Calculated properties

1. SrTaNb2C6 in Cm, No. 8: DFT-r2SCAN electronic density of states near the Fermi level (within about 0.2 eV) 0.368 states/eV per atom
2. NaCl-type FeN: DFT-PBE (remark: not the ground state) electronic density of states near the Fermi level (within about 0.2 eV) 1.262 states/eV per atom, mean Fermi velocity ⟨vF⟩ 2.957 10⁵ m/s, spin polarisation near the Fermi level -50.56 %, maximum local spin moment 1.973 μ_B